Computed values

[GGA-PBEsol] iron diindium tetrasulfide in Fd3̄m, Co_In defect, 25% Co: electronic density of states near the Fermi level (within about 0.4 eV) = 0.518 states/eV per atom, DOS spin polarization near EF = -52.47 %, maximum local spin moment = 3.174 μB
[GGA-PBE] LiLaSnP₂ in Pmmm, Hf_La defect, 25% Hf: electronic density of states near the Fermi level (within about 0.4 eV) = 0.346 states/eV per atom